Calculated properties

Calculations on monoclinic InSe (indium selenide) in C2/m (-2% uniaxial strain along [100]) with HSE06+D3 yield a total energy per atom referenced to zero strain of 2.037 meV atom⁻¹ and a uniaxial stress (tension positive) of -1.167 GPa. Calculations on pyrite-type PbO2 (+1% biaxial strain in the (001) plane) with PBEsol yield a total energy per atom referenced to zero strain of 1.391 meV atom⁻¹ and an average in-plane stress (tensile positive) of 1.948 GPa.